First-principles data

When monoclinic Ti2Al2C3 (space group C2/m) is calculated with RPA@r²SCAN, the formation energy is -0.39 eV per atom.